Computed values

PBEsol predicts that V randomly substituted for Si in VSi$_{2}$ (space group P6$_{2}$22) (12.2 defects per 100 lattice sites, i.e. 18% of the Si sublattice) has a root-mean-square displacement of atoms from their ideal lattice positions of 0.09 angstrom and a largest principal strain against the perfect crystal at equal volume (in any cell, uncertain by up to 2 points) of 1.4 %. PBEsol predicts that randomly placed N vacancies in Ta2N (space group P-3m1) (3.0 per 100 lattice sites, or 9% of the N sites) has a root-mean-square displacement of atoms from their ideal lattice positions of 0.04 angstrom and a largest principal strain against the perfect crystal at equal volume (in any cell, uncertain by up to 2 points) of 1.1 %. PBEsol predicts that Al randomly substituted for Ni in Ni$_{2}$Al$_{3}$ (space group P$\bar{3}$m1) (6.0 defects per 100 lattice sites, i.e. 15% of the Ni sublattice) has a root-mean-square displacement of atoms from their ideal lattice positions of 0.15 angstrom and a largest principal strain against the perfect crystal at equal volume (in any cell, uncertain by up to 2 points) of 0.6 %. PBEsol predicts that randomly placed C atoms on N sites in TaN (space group Fm-3m) (5.8 per 100 lattice sites, or 12% of the N sites) (remark: the perfect host distorts too; part may come from the host's own distortion) has a root-mean-square displacement of atoms from their ideal lattice positions of 0.14 angstrom and a largest principal strain against the perfect crystal at equal volume (in any cell, uncertain by up to 2 points) of 2.2 %. PBEsol predicts that Al randomly substituted for Mo in Al$_{8}$Mo$_{3}$ (space group C2/m) (6.1 defects per 100 lattice sites, i.e. 22% of the Mo sublattice) has a root-mean-square displacement of atoms from their ideal lattice positions of 0.15 angstrom and a largest principal strain against the perfect crystal at equal volume (in any cell, uncertain by up to 2 points) of 2.3 %. PBEsol gives Si randomly substituted for Mo in Mo$_{2}$N (space group I4$_{1}$/amd) (6.2 defects per 100 lattice sites, i.e. 9% of the Mo sublattice) (remark: the perfect host distorts too; even the perfect host changes shape in PBEsol, so it may not keep this structure; a cell changed shape, which a film might not allow) a root-mean-square displacement of atoms from their ideal lattice positions of 0.16 angstrom and a largest principal strain against the perfect crystal at equal volume (in any cell, uncertain by up to 2 points) of 3.4 %. PBEsol gives Ta randomly substituted for Si in TaSi$_{2}$ (space group P6$_{2}$22) (12.2 defects per 100 lattice sites, i.e. 18% of the Si sublattice) a root-mean-square displacement of atoms from their ideal lattice positions of 0.17 angstrom and a largest principal strain against the perfect crystal at equal volume (in any cell, uncertain by up to 2 points) of 2.2 %. PBEsol gives Si lattice sites left vacant at random in ZrSi$_{2}$ (space group Cmcm) (11.8 defects per 100 lattice sites, i.e. 18% of the Si sublattice) a root-mean-square displacement of atoms from their ideal lattice positions of 0.16 angstrom and a largest principal strain against the perfect crystal at equal volume (in any cell, uncertain by up to 2 points) of 1.3 %.